DFT results

When the reaction Hf-O + H2O → Hf-OH + H-O of one molecule with one Hf-O bond in a-HfO$_2$ (at one 2.48 Å bond picked as typical, with the attacked Hf bonded to 7 O, and the leaving O to 3 Hf at angles of 96° and 138° to the bond, before the molecule comes) is calculated with r²SCAN+rVV10 (remark: a learned potential made the glass), the Bader charge of the attacked Hf is 2.63 e and the Bader charge of the leaving O is -1.32 e. When the reaction Hf-N + H2O → Hf-OH + H-N of one molecule with one Hf-N bond in a-Hf$_2$Si$_2$O$_5$N$_2$ (at one 2.12 Å bond picked as typical, with the attacked Hf bonded to 3 O and 2 N, and the leaving N to 1 Si and 2 Hf at angles of 99° and 135° to the bond, with the molecule beside it, before it reacts) is calculated with r²SCAN+rVV10 (remark: a learned potential made the glass), the Bader charge of the attacked Hf is 2.57 e, the Bader charge of the leaving N is -1.91 e, the Bader charge of the molecule's O is -1.33 e and the Bader charge of the transferred H is 0.63 e. When the reaction Hf-O + HCl → Hf-Cl + H-O of one molecule with one Hf-O bond in a-HfSiO$_4$ (at one 2.11 Å bond picked as typical, with the attacked Hf bonded to 6 O, and the leaving O to 1 Si and 2 Hf at angles of 92° and 135° to the bond, in the product) is calculated with r²SCAN+rVV10 (remark: a learned potential made the glass; other bonds change too; the attacked bond doesn't fully break), the Bader charge of the attacked Hf is 2.64 e, the Bader charge of the leaving O is -1.46 e, the Bader charge of the molecule's Cl is -0.66 e and the Bader charge of the transferred H is 0.64 e.